{"formula": "α-Ga2O3", "sg": "R-3c", "case": "+4.5% shear strain between [0001] and [1-100]", "xc": "GFN1-xTB (tight binding)", "E_strain [meV per atom]": 0.525, "shear stress [GPa]": 0.368}
{"formula": "WMoS4", "case": "2D slab, +2% biaxial strain in its plane", "xc": "PBE", "E_strain [meV per atom]": 11.33, "average in-plane stress σ_2D (+ tensile, − compressive) [N/m]": 3.135}
{"formula": "AlInGa2Sb4", "sg": "Pm, no. 6", "case": "-1.6% biaxial strain in the (001) plane", "xc": "PET-OMAD-S (machine-learned potential)", "E_strain [meV per atom]": 4.561, "⟨σ_∥⟩ (tension positive) [GPa]": -1.505}
{"formula": "3C-SiC", "sg": "F-43m, no. 216", "case": "+2% biaxial strain in the (111) plane", "xc": "EDIP (force field)", "E_strain [meV per atom]": 12.81, "⟨σ_∥⟩ (tension positive) [GPa]": 9.647}
{"formula": "InGaSe2", "case": "2D slab, +1.5% biaxial strain in its plane", "xc": "LAK", "E_strain [meV per atom]": 3.533, "average in-plane stress σ_2D (+ tensile, − compressive) [N/m]": 1.132}
{"formula": "HfTiSe4", "case": "2D slab, +2% uniaxial strain along a shortest lattice vector", "xc": "PBE", "E_strain [meV per atom]": 2.373, "uniaxial stress as force per unit width (positive for tension) [N/m]": 1.126}
{"formula": "Hf3ZrN4", "sg": "C2/m", "case": "-2% uniaxial strain along [001]", "xc": "PET-OMat-S (machine-learned potential)", "E_strain [meV per atom]": 4.606, "uniaxial stress σ (positive in tension) [GPa]": -6.276}
{"formula": "Li4TaBiNb2O12", "sg": "R3, no. 146", "case": "-3% uniaxial strain along [0001]", "xc": "optB88-vdW", "remark": "doubtful: it includes the strain energy of another functional's geometry", "E_strain [meV per atom]": 9.570}
{"formula": "TaVO5", "sg": "P2_1/m, no. 11", "case": "+1.12% shear strain between [010] and [001]", "xc": "SevenNet-l3i5 (machine-learned potential)", "E_strain [meV per atom]": 0.118, "shear stress [GPa]": 0.255}
{"formula": "MgZn5O6", "sg": "P3m1, no. 156", "case": "+1% biaxial strain in the (0001) plane", "xc": "rigid-ion Morse (force field)", "E_strain [meV per atom]": 1.217, "⟨σ_∥⟩ (tension positive) [GPa]": 1.617}
{"formula": "Al3PAs2", "sg": "I-4m2, no. 119", "case": "+1.2% uniaxial strain along [001]", "xc": "GFN1-xTB (tight binding)", "E_strain [meV per atom]": 0.542, "uniaxial stress σ (positive in tension) [GPa]": 0.685}
{"formula": "Sn3Ge2SiN8", "sg": "Pm, no. 6", "case": "+1.5% uniaxial strain along [100]", "xc": "PBE", "E_strain [meV per atom]": 1.210, "uniaxial stress σ (positive in tension) [GPa]": 1.949}
{"formula": "BCT-ZnO", "case": "-2.25% uniaxial strain along [100], other dimensions held", "xc": "PBEsol", "E_strain [meV per atom]": 3.144, "uniaxial stress σ (positive in tension) [GPa]": -3.363}
{"formula": "Mg4ZnO5", "sg": "I4/m, no. 87", "case": "+2% biaxial strain in the (001) plane, other dimensions held", "xc": "rigid-ion Morse (force field)", "E_strain [meV per atom]": 8.814, "⟨σ_∥⟩ (tension positive) [GPa]": 7.026}
{"formula": "ZrNbRu2Si2", "sg": "Pm, no. 6", "case": "+2% biaxial strain in the (010) plane", "xc": "r2SCAN", "remark": "doubtful", "E_strain [meV per atom]": 9.501}
{"formula": "MoTe2", "case": "2D slab, +1.2% biaxial strain in its plane", "xc": "PET-OMat-S (machine-learned potential)", "E_strain [meV per atom]": 3.362, "average in-plane stress σ_2D (+ tensile, − compressive) [N/m]": 1.199}
{"formula": "In4P2AsSb", "sg": "P-4m2, no. 115", "case": "-0.75% biaxial strain in the (001) plane", "xc": "PW91", "E_strain [meV per atom]": 0.944, "⟨σ_∥⟩ (tension positive) [GPa]": -0.562}
{"formula": "KNaTa2O6", "sg": "P4/mmm, no. 123", "case": "+1.2% biaxial strain in the (110) plane", "xc": "PBE", "E_strain [meV per atom]": 3.983, "⟨σ_∥⟩ (tension positive) [GPa]": 4.300}
{"formula": "Ge3Si", "sg": "C2/m", "case": "+0.8% biaxial strain in the (100) plane", "xc": "GFN1-xTB (tight binding)", "E_strain [meV per atom]": 1.358, "⟨σ_∥⟩ (tension positive) [GPa]": 1.134}
{"formula": "MgBi2TiO6", "sg": "R-3", "case": "+1.5% biaxial strain in the (0001) plane", "xc": "SevenNet-0 (machine-learned potential)", "E_strain [meV per atom]": 4.137, "⟨σ_∥⟩ (tension positive) [GPa]": 3.347}
{"formula": "Mo2Se3Te", "sg": "P3m1, no. 156", "case": "+1% uniaxial strain along [11-20], other dimensions held", "xc": "SevenNet-0+D3(BJ) (machine-learned potential)", "E_strain [meV per atom]": 0.878, "uniaxial stress σ (positive in tension) [GPa]": 1.309}
{"formula": "rock-salt TiN", "sg": "Fm-3m", "case": "-1% uniaxial strain along [110]", "xc": "MEAM (force field)", "E_strain [meV per atom]": 1.496, "uniaxial stress σ (positive in tension) [GPa]": -5.057}
{"formula": "IrRhCo8", "sg": "P3m1, no. 156", "case": "+0.75% biaxial strain in the (0001) plane", "xc": "MACE-MPA-0 (machine-learned potential)", "E_strain [meV per atom]": 2.001, "⟨σ_∥⟩ (tension positive) [GPa]": 3.517}
{"formula": "Fe2P-type Pt2Ge", "sg": "P-62m", "case": "+2.25% uniaxial strain along [1-100], other dimensions held", "xc": "PET-OMAD-S (machine-learned potential)", "E_strain [meV per atom]": 5.849, "uniaxial stress σ (positive in tension) [GPa]": 5.156}
{"formula": "Te", "sg": "Pm-3m", "case": "-3% uniaxial strain along [110], other dimensions held", "xc": "rSCAN", "remark": "doubtful", "E_strain [meV per atom]": 7.168}
{"formula": "Bi2AlFeO6", "sg": "R3, no. 146", "case": "-3% uniaxial strain along [0001]", "xc": "MACE-MPA-0 (machine-learned potential)", "remark": "not the ground state", "E_strain [meV per atom]": 5.387, "uniaxial stress σ (positive in tension) [GPa]": -4.633}
{"formula": "Ge3SiC", "sg": "R3m, no. 160", "case": "-1% uniaxial strain along [0001]", "xc": "GFN1-xTB (tight binding)", "E_strain [meV per atom]": 0.900, "uniaxial stress σ (positive in tension) [GPa]": -1.508}
{"formula": "ScInGa2O6", "sg": "P-3m1, no. 164", "case": "+1% biaxial strain in the (0001) plane", "xc": "PBEsol", "E_strain [meV per atom]": 1.897, "⟨σ_∥⟩ (tension positive) [GPa]": 2.750}
{"formula": "GeSi2C2Sn", "sg": "P3m1, no. 156", "case": "+3.6% biaxial strain in the (0001) plane", "xc": "PET-MAD-S 1.6 (machine-learned potential)", "E_strain [meV per atom]": 27.25, "⟨σ_∥⟩ (tension positive) [GPa]": 7.473}
{"formula": "GeSi5N8", "sg": "I-4, no. 82", "case": "-0.75% uniaxial strain along [110]", "xc": "GFN1-xTB (tight binding)", "E_strain [meV per atom]": 0.522, "uniaxial stress σ (positive in tension) [GPa]": -2.082}
{"formula": "Mg4GeSiO8", "sg": "P3m1", "case": "-1.6% uniaxial strain along [0001]", "xc": "PET-MAD-S 1.6 (machine-learned potential)", "E_strain [meV per atom]": 2.643, "uniaxial stress σ (positive in tension) [GPa]": -4.928}
{"formula": "TaWC2", "sg": "R-3m, no. 166", "case": "+3.6% uniaxial strain along [0001], other dimensions held", "xc": "PET-OMat-S (machine-learned potential)", "E_strain [meV per atom]": 21.98, "uniaxial stress σ (positive in tension) [GPa]": 17.35}